Computed values

r²SCAN+rVV10 run on zirconium tantalum silicide Zr3TaSi2 [Fmm2] finished: total magnetic moment per atom = 0.0 μ_B/atom
DFT (r2SCAN) run on Na2Ge3P3 [C2/m] finished: total magnetic moment per atom = 0.0 μ_B/atom
r²SCAN+rVV10 run on TmAl intermetallic [Cmcm] (remark: 4f moments left out; the magnetic order is undecided) finished: total magnetic moment per atom = 0.2 μ_B/atom
r²SCAN+rVV10 run on cesium tantalum nickel sulfide Cs2TaNiS4 [C2/c] (remark: the magnetic order is undecided) finished: total magnetic moment per atom = 0.1 μ_B/atom
DFT (r2SCAN) run on Nd3P2Te [P-3m1] (remark: 4f moments left out) finished: total magnetic moment per atom = 0.0 μ_B/atom
r²SCAN+rVV10 run on MgAl2H8 [P-3m1] finished: total magnetic moment per atom = 0.0 μ_B/atom
r²SCAN+rVV10 run on NaSn2Se3 [C2/m] finished: total magnetic moment per atom = 0.0 μ_B/atom
DFT (r2SCAN) run on SbSc2Te [P63/mmc] finished: total magnetic moment per atom = 0.0 μ_B/atom
DFT (r2SCAN) run on samarium platinum sulfide SmPt3S4 [Pm-3n] (remark: 4f moments left out) finished: total magnetic moment per atom = 0.0 μ_B/atom
hybrid DFT (HSE06) run on PbSb2O6 [P-31m] finished: total magnetic moment per atom = 0.0 μ_B/atom
DFT (r2SCAN) run on Sr7Mg16CrO24 [Cm] (remark: the magnetic order is undecided) finished: total magnetic moment per atom = 0.1 μ_B/atom
r²SCAN+rVV10 run on Br2NbS2 [C2/m] finished: total magnetic moment per atom = 0.0 μ_B/atom
DFT (r2SCAN) run on Mg2Au3 intermetallic [I4/mmm] finished: total magnetic moment per atom = 0.0 μ_B/atom
DFT (r2SCAN) run on lithium titanium vanadium oxide Li3TiV2O6 [C2/m] finished: total magnetic moment per atom = 0.0 μ_B/atom
DFT (r2SCAN) run on GeHf2O8Zr [I-42m] finished: total magnetic moment per atom = 0.0 μ_B/atom
DFT (r2SCAN) run on MnSn4 intermetallic [I4/mmm] finished: total magnetic moment per atom = 0.7 μ_B/atom
DFT (r2SCAN) run on PaOsAl2 intermetallic [P21/m] finished: total magnetic moment per atom = 0.0 μ_B/atom
r²SCAN+rVV10 run on La2ZrSe5 [Pnma] finished: total magnetic moment per atom = 0.0 μ_B/atom
r²SCANh run on As3Be8Ge8NP12 [C2] finished: total magnetic moment per atom = 0.0 μ_B/atom
r²SCANh run on Ga15Ge4RhSb8Te4 [Cm] finished: total magnetic moment per atom = 0.0 μ_B/atom
DFT (r2SCAN) run on aluminum rhodium oxide Al31RhO48 [R3] finished: total magnetic moment per atom = 0.0 μ_B/atom
DFT (r2SCAN) run on GdCu5In intermetallic [Pnma] (remark: the magnetic order is undecided) finished: total magnetic moment per atom = 1.1 μ_B/atom
rev-vdW-DF2 run on Bi2S2Se [R-3m] finished: total magnetic moment per atom = 0.0 μ_B/atom
r²SCAN+rVV10 run on Cu8Zn3 intermetallic [C2/m] finished: total magnetic moment per atom = 0.0 μ_B/atom